At the PBE+D3(BJ) level, Ta4OSe7 in P3m1 (remark: doubtful) shows a D(E) averaged from about 0.4 eV below to about 0.4 eV above E_F of 0.651 states/eV per atom.
According to optB86b-vdW, W2MoReS8 in Pmm2 (+1.5% uniaxial strain along [100]) has a D(E) averaged from about 0.4 eV below to about 0.4 eV above E_F of 0.243 states/eV per atom.
At the rev-vdW-DF2 level, ordered Cd0.5Zn0.5O in Pmmm (remark: doubtful) shows a D(E) averaged from about 0.4 eV below to about 0.4 eV above E_F of 0.082 states/eV per atom.
According to rev-vdW-DF2, ordered PtSe1.25Te0.75 in P3m1 has a D(E) averaged from about 0.4 eV below to about 0.4 eV above E_F of 0.345 states/eV per atom.